At the r²SCAN level, FeCo₂Be (space group Fm-3m) shows a modulus of elasticity in shear of 90 GPa and a modulus of elasticity in tension of 235 GPa.
At the r2SCAN+U level, GaCrVO₄Cl (space group P-1) shows a bulk elastic modulus of 96 GPa.
At the r²SCAN level, the (100) surface of ScNiAs (space group F-43m) (no spin) (remark: may be polar) shows a γ_surf of 1.65 J/m^2.
At the DD-r2SCANH with spin-orbit coupling level, Tl₂GeS₄ (space group C2/m) shows a DD-r2SCANH minimum direct gap minus fundamental gap of 0.15 eV.
At the r2SCAN+rVV10 level, Ba₄PbBi₅ (space group Pmmm) shows a bulk elastic modulus of 36 GPa.
At the HSE06 level, LaZnSnH (space group P3m1) shows a calculated minimum vertical gap between the valence and conduction bands of 0.87 eV, a mass density of 6.80 g cm⁻³ and a decomposition energy (negative if stable) of -59 meV per atom.
At the HSE06 level, InPaO₃ (space group Pm-3m) shows a calculated band gap Eg of 3.21 eV.
According to r²SCAN, the Y₃GaN(110) surface (space group Pm-3m) has a γ_surf of 1.34 J/m^2.
At the PBE0 level, WMo₇O₂₄ (space group R3) shows a DFT-PBE0 energy gap Eg of 4.35 eV.
At the r2SCAN+rVV10 level, BeCl2 (space group P-4m2) (temperature: 300) shows a κ_lat along the highest-conductivity axis (T = 300 K, r2SCAN+rVV10) of 28.1 W/(m K), a directionally averaged lattice thermal conductivity κl at 300 K for a monoisotopic composition (Peierls–Boltzmann equation, r2SCAN) of 20.33 W/(m K), a four-phonon contribution to the total scattering rate of heat-carrying phonons at 300 K (BTE, r2SCAN) of 9.0 %, a cutoff MFP giving half of the total lattice thermal conductivity at 300 K by the BTE with the r2SCAN meta-GGA of 26.4 nm, a lattice thermal conductivity along the a axis at 300 K from the Boltzmann transport equation with r2SCAN of 28.07 W/(m K) and a r2SCAN lattice thermal conductivity κL in the b direction at 300 K from the phonon Boltzmann equation of 28.07 W/(m K).
According to HSE06+D3, copper(I) azide (CuN₃) (space group I4₁/amd) has a calculated minimum vertical gap between the valence and conduction bands of 2.71 eV, a mass density of 3.33 g cm⁻³ and a decomposition energy (negative if stable) of 698 meV per atom. When CuN3 (I41/a) is measured, the band gap is 4.17 eV and the density is 3.26 g/cm³ (293 K).
At the r2SCAN+rVV10 level, the Ag₂Mg₅Cd₃I₁₈(201) surface (space group C2) (remark: perhaps lowered by a distortion) shows a γ_surf of 0.20 J/m^2.
According to a photodiode's simulation (drift-diffusion from r2SCAN and HSE06, with an input set by hand), Th₅SnO₁₂ (space group Pca2₁) (wavelength: 248, thickness: 2000, diameter: 80, bias: 5, gap: HSE06, bands: semilocal, shift: 0.34) (remark: with an input set by hand) has a photodiode f_3dB of 2.08 GHz, a QE (λ = 248 nm) of 91 %, an efficiency-bandwidth product of 1.90 GHz and a J_sat of 647.2 A/cm².
At the r2SCANh level, RbKHg2Sb2Te5Se (space group Pmn21) shows a calculated band gap Eg of 1.52 eV.
According to PBEsol, Li₂Cu₅S₅ (space group C2) has a modulus of elasticity in shear of 35 GPa and a modulus of elasticity in tension of 93 GPa.
At the HSE06 level, TlCl3 (space group Fddd) shows a calculated band gap Eg of 3.38 eV.
At the r²SCAN level, pretulite (scandium phosphate) shows a r2SCAN electronic dielectric constant of 3.55.
At the r²SCAN level, Hf₃Ti₂SnB₈ (space group P3m1) shows an intrinsic resistivity at 300 K of 10.6 micro-ohm cm.
According to HSE06, ZnSnN2 (space group Pmc21) has a calculated band gap Eg of 1.31 eV.
According to r²SCAN, PdSi₃As₄ (space group I-42m) has a net magnetization of 0.00 μB per atom.
According to r2SCAN+rVV10, the ZrSnS(201) surface (space group P4/nmm) has a γ_surf of 0.59 J/m^2.
At the Meep, on r2SCAN level, Zr₆ReOs₂ (space group Cmcm) (gap: HSE06, wavelength: 365, period: 100, width: 30, height: 150) shows a WGP extinction ratio at 365 nm of 39.9 dB and a wire-grid transmission for the passed polarisation at 365 nm of 64 %.
According to r2SCAN+rVV10, MoNOF7 (space group Cm) has a formation energy from the elements of -2.02 eV per atom.
According to r²SCAN, Y₃CN (space group C2/m) (remark: the magnetic order is undecided) has a net magnetization of 0.04 μB per atom.
According to PBEsol, LiMg₆B₂ (space group P3m1) has a formation energy from the elements of -0.01 eV per atom.
At the DD-r2SCANH with spin-orbit coupling level, CsNaV2O6 (space group C2/c) shows a DD-r2SCANH minimum direct gap minus fundamental gap of 0.00 eV.
At the r2SCAN+rVV10 level, InSbS₃ (space group R3m) shows a bulk elastic modulus of 38 GPa.
According to r2SCAN+rVV10, Sc₂TeS₂ (space group Immm) has a lattice thermal conductivity along the a axis at 300 K from the Boltzmann transport equation with r2SCAN of 6.55 W/(m K), a r2SCAN lattice thermal conductivity κL in the b direction at 300 K from the phonon Boltzmann equation of 7.85 W/(m K), a lattice thermal conductivity along [001] at 300 K obtained by solving the BTE with r2SCAN force constants of 4.46 W/(m K), a cutoff MFP giving half of the total lattice thermal conductivity at 300 K by the BTE with the r2SCAN meta-GGA of 23.0 nm, a directionally averaged lattice thermal conductivity κl at 300 K for a monoisotopic composition (Peierls–Boltzmann equation, r2SCAN) of 6.36 W/(m K) and a four-phonon contribution to the total scattering rate of heat-carrying phonons at 300 K (BTE, r2SCAN) of 18.1 %.
According to r2SCAN+rVV10, Mg₄CdSe₅ (space group P3m1) has a bulk elastic modulus of 51 GPa.
According to Boltzmann equation in PET-MAD, on a structure that the potential relaxed and DFT didn't, Mg6SeS5 (space group C2/m) (temperature: 300) has a four-phonon scattering fraction for heat-carrying phonons at 300 K (BTE, MLIP) of 11.2 %, a κ-weighted median phonon MFP (MLIP, BTE, 300 K) of 25.0 nm, an a-axis lattice thermal conductivity at 300 K (BTE, machine-learned potential) of 6.11 W/(m K), a lattice thermal conductivity along the b axis at 300 K from the Boltzmann transport equation with a machine-learning potential of 4.79 W/(m K) and a c-axis κ_lat at 300 K from Boltzmann transport with a machine-learned force field of 6.26 W/(m K).
At the anisotropic Eliashberg theory in r2SCAN level, Nb₅C₄N (space group P-3m1) shows a superconducting transition temperature from anisotropic Eliashberg theory with the r2SCAN functional of 4.3 K.
According to r²SCAN, Hf₂Ti₂Al₃ (space group P6/mmm) has a mean atomic volume of 17.6 Å³ per atom.